amorphous SiO2 with 4.1 Si-CH3 per nm², surface C atom (bonded to 3 H, and to C of the adsorbate; 0.7 Å above the adsorbate-free surface's top heavy atom) beside reacted acetylacetone (enol) (turned into C6H11O2 (with CH3 from the slab, on Si)), coverage 0.69 per nm² | HSE06 ΔSCF on r²SCAN+rVV10 geometries (remark: its lab check passed, but had no case like this; one small patch, and a learned potential made the glass; other products may be lower) | core-level C 1s binding energy (from the vacuum level of the adsorbate-free surface, calibrated to one measured line) 289.67 eV